Relaxed structures from a DFT study of CHCHCCHC adsorbed on Co/Si-terminated CoSi2(110)

They can include metastable forms and reference structures, such as a clean host or a free molecule. Learned potentials proposed many of the starting structures, and made any amorphous part.

A slab (C5Co30H3Si60), relaxed in rev-vdW-DF2 with the first 54 atoms held:
98
Lattice="11.3475 0 0 -3.7825 10.6985 0 0 0 22.5" pbc="T T F"
Co 0 0 6
Si 6.935 0.446 6
Si 9.456 1.337 6
Co 5.043 1.783 6
Si 0.63 2.229 6
Si 3.152 3.12 6
Co -1.261 3.566 6
Si 5.674 4.012 6
Si 8.195 4.904 6
Co 3.783 5.349 6
Si -0.63 5.795 6
Si 1.891 6.687 6
Co -2.522 7.132 6
Si 4.413 7.578 6
Si 6.935 8.47 6
Co 2.522 8.915 6
Si -1.891 9.361 6
Si 0.63 10.253 6
Si 1.261 0.446 7.891
Co 8.195 0.892 7.891
Si 3.783 1.337 7.891
Si 6.304 2.229 7.891
Co 1.891 2.675 7.891
Si 8.826 3.12 7.891
Si 0 4.012 7.891
Co 6.935 4.458 7.891
Si 2.522 4.904 7.891
Si 5.043 5.795 7.891
Co 0.63 6.241 7.891
Si 7.565 6.687 7.891
Si -1.261 7.578 7.891
Co 5.674 8.024 7.891
Si 1.261 8.47 7.891
Si 3.782 9.361 7.891
Co -0.63 9.807 7.891
Si 6.304 10.253 7.891
Co 0 0 9.783
Si 6.935 0.446 9.783
Si 9.456 1.337 9.783
Co 5.043 1.783 9.783
Si 0.63 2.229 9.783
Si 3.152 3.12 9.783
Co -1.261 3.566 9.783
Si 5.674 4.012 9.783
Si 8.195 4.904 9.783
Co 3.783 5.349 9.783
Si -0.63 5.795 9.783
Si 1.891 6.687 9.783
Co -2.522 7.132 9.783
Si 4.413 7.578 9.783
Si 6.935 8.47 9.783
Co 2.522 8.915 9.783
Si -1.891 9.361 9.783
Si 0.63 10.253 9.783
Si 1.3 0.422 11.628
Co 6.929 4.417 11.638
Co 0.635 6.248 11.594
Co 5.677 7.99 11.649
Si 3.798 9.35 11.649
Si 6.299 10.205 11.629
Co 8.219 0.911 11.722
Si 3.789 1.373 11.707
Si 6.278 2.216 11.688
Si 8.864 3.156 11.737
Si -0.054 4.043 11.742
Si 2.521 4.933 11.692
Si 5.024 5.78 11.678
Si 7.589 6.687 11.677
Si -1.259 7.588 11.674
Si 1.284 8.464 11.687
Co -0.585 9.822 11.663
Co 1.821 2.68 11.753
Co -3.762 10.687 13.442
Si 9.54 1.323 13.54
Si 3.204 3.158 13.457
Si 8.066 4.996 13.503
Si -0.509 5.953 13.54
Si 4.389 7.596 13.509
Si 6.986 8.477 13.498
Co 2.526 8.927 13.522
Si -1.907 9.354 13.509
Si 0.67 10.327 13.53
Si 6.968 0.391 13.572
Si 0.58 2.195 13.632
Si 5.691 4.126 13.559
Co 3.787 5.365 13.574
Si 1.867 6.696 13.565
Co -2.485 7.118 13.582
Co 5.068 1.915 13.687
Co -1.338 3.816 13.717
C 6.675 1.858 14.694
C 9.079 2.4 15.016
C 0.073 3.233 15.11
C 7.662 2.588 15.311
H 0.778 3.918 15.593
C 10.122 3.118 15.679
H 7.4 3.409 16
H 9.871 3.717 16.564

A slab (C5Co30H3Si60), relaxed in rev-vdW-DF2 with the first 54 atoms held:
98
Lattice="11.3475 0 0 -3.7825 10.6985 0 0 0 22.5" pbc="T T F"
Co 0 0 6
Si 6.935 0.446 6
Si 9.456 1.337 6
Co 5.043 1.783 6
Si 0.63 2.229 6
Si 3.152 3.12 6
Co -1.261 3.566 6
Si 5.674 4.012 6
Si 8.195 4.904 6
Co 3.783 5.349 6
Si -0.63 5.795 6
Si 1.891 6.687 6
Co -2.522 7.132 6
Si 4.413 7.578 6
Si 6.935 8.47 6
Co 2.522 8.915 6
Si -1.891 9.361 6
Si 0.63 10.253 6
Si 1.261 0.446 7.891
Co 8.195 0.892 7.891
Si 3.783 1.337 7.891
Si 6.304 2.229 7.891
Co 1.891 2.675 7.891
Si 8.826 3.12 7.891
Si 0 4.012 7.891
Co 6.935 4.458 7.891
Si 2.522 4.904 7.891
Si 5.043 5.795 7.891
Co 0.63 6.241 7.891
Si 7.565 6.687 7.891
Si -1.261 7.578 7.891
Co 5.674 8.024 7.891
Si 1.261 8.47 7.891
Si 3.782 9.361 7.891
Co -0.63 9.807 7.891
Si 6.304 10.253 7.891
Co 0 0 9.783
Si 6.935 0.446 9.783
Si 9.456 1.337 9.783
Co 5.043 1.783 9.783
Si 0.63 2.229 9.783
Si 3.152 3.12 9.783
Co -1.261 3.566 9.783
Si 5.674 4.012 9.783
Si 8.195 4.904 9.783
Co 3.783 5.349 9.783
Si -0.63 5.795 9.783
Si 1.891 6.687 9.783
Co -2.522 7.132 9.783
Si 4.413 7.578 9.783
Si 6.935 8.47 9.783
Co 2.522 8.915 9.783
Si -1.891 9.361 9.783
Si 0.63 10.253 9.783
Si 1.285 0.406 11.64
Si 3.751 1.309 11.626
Co 0.639 6.255 11.586
Co 5.668 8.015 11.628
Co -0.607 9.777 11.619
Si 6.3 10.22 11.645
Si 6.263 2.241 11.712
Co 1.861 2.661 11.737
Si 8.877 3.167 11.742
Si -0.001 4.037 11.698
Co 6.915 4.449 11.654
Si 2.513 4.913 11.684
Si 5.038 5.787 11.717
Si 7.564 6.681 11.7
Si -1.265 7.566 11.667
Si 1.295 8.461 11.7
Si 3.786 9.359 11.686
Co 8.227 0.937 11.766
Si 6.805 0.386 13.431
Co 4.905 1.675 13.494
Si 3.2 3.157 13.519
Si 8.232 4.952 13.502
Co 3.737 5.382 13.546
Si -0.53 5.95 13.547
Co -2.479 7.149 13.54
Si 4.443 7.584 13.519
Si 6.97 8.457 13.523
Si -1.896 9.361 13.516
Co -3.772 10.675 13.469
Si 9.552 1.361 13.585
Si 0.65 2.146 13.644
Si 5.583 3.958 13.599
Si 1.821 6.666 13.567
Co 2.536 8.873 13.579
Si 0.584 10.161 13.561
Co -1.166 3.778 13.659
C 7.139 3.94 14.645
C 9.164 2.572 14.989
C 0.197 3.232 15.099
C 7.726 2.857 15.226
H 0.931 3.904 15.553
H 7.13 2.078 15.726
C -1.108 3.21 15.667
H -1.334 3.855 16.524
